Q: What does rev-vdW-DF2 give for CH₃ on p(2×2)-O/Ru(0001), 0.25 ML O in hcp hollows (0.99 intact molecules per nm²)?
A: The length of the shortest adsorbate-to-surface C-Ru bond is 2.30 Å.